tetragonal ScTa2Ga4 (No. 139)
functional: optB88-vdW
remark: doubtful: it includes the strain energy of another functional's geometry
formation energy: -0.3 eV/atom

monoclinic ZnInGaTe2Se2 (No. 5)
functional: N12
formation energy: -0.4 eV/atom